Computed values

Ca2 Ga3 In1 Zn4 in P-4m2, Vac_Zn^{0} (site 3 of 3), 30-atom cell, chemical potentials of the pure elements by r²SCAN → defect formation enthalpy ΔHf 0.81 eV
GaAl4As4Sb in I-4m2 by HSE06 → mean atomic volume 24.1 Å³ per atom
As1 Hg1 Sb1 Sr2(100) in Cmc21, slab thickness = 9.2 Å by HSE06 → electron affinity χ 2.90 eV
Mg3RuPd2Sn3 in P-62m, Bi substituting for Sn, 1 in 9 by PBEsol → substitution energy 0.57 eV
Hf1 Mg3 Ni4 in P4/mmm, H_i^{0}, supercell of 32 atoms by r²SCAN → maximum change in position of a host atom 0.118 Å
Al3 La3 Si2 Zn1 in P-62m by SevenNet-l3i5 (machine-learned potential) → bulk modulus K 66 GPa
Fe8 Hf3 Mo1 in Cm, Vac_Fe^{0} (site 2 of 4), 36-atom cell, chemical potentials of the pure elements by r²SCAN (remark: doubtful) → defect formation enthalpy ΔHf 3.15 eV
La2 Pd1 Pt3 Sn2(11-20) in P3m1, slab thickness = 11.5 Å by rMS-RPBEl → electron work function 3.52 eV
TiMo in Pmmn, (010) surface, 8.9 Å film by LDA → calculated energy gap 0.00 eV
In3 O4 in I41/amd, Si_In (4-fold site), 1/12 substitution by r²SCAN → average DOS within approximately ±0.4 eV of the Fermi level 0.125 states/eV per atom
Ni3 V1(100) in Pmmn, slab thickness = 8.1 Å by LDA → average DOS within approximately ±0.2 eV of the Fermi level 0.923 states/eV per atom
Ag1 Ba1 Na1 Se4 Sn1 in I-4, Ca_Na, 1/4 substitution by r2SCAN+SOC (remark: doubtful: it includes the strain energy of another functional's geometry) → substitution energy -0.29 eV